Computed values

3C-SiC in F-43m, No. 216, Cu incorporated on the Si sublattice, neutral defect with 3 unpaired electrons, concentration 1 × 10²⁰ cm⁻³; HSE06 (partly with r2SCAN force constants) + T-matrix and Boltzmann transport (remark: the same calculation in r2SCAN missed its lab check; leaves out scattering by the defect's spin or reorientation; may not be converged in the phonon mesh; from a small supercell, whose images affect the defect strongly); κ_lat at 300 K with the defects modeled as pure mass disorder: 305 W m-1 K-1; lattice thermal conductivity at 300 K with defect scattering from force-constant changes only: 315 W m-1 K-1